DFT results

scandium gold tin germanide Sc$_2$Au$_2$SnGe (P$\bar{4}$m2) by HSE (remark: doubtful: it includes the strain energy of another functional's geometry) → mixing enthalpy with respect to F$\bar{4}$3m ScAuSn and F$\bar{4}$3m ScAuGe 15.30 meV atom⁻¹